Calculated properties

Formula	Symmetry	Method	Result
trigonal NaLiCeBr₆	P3̄1c	hybrid DFT (HSE06)	theoretical band gap 2.55 eV
monoclinic Li₂Sc₂ZrS₆	C2/m	DFT (r2SCAN)	volume 19.7 Å³ per atom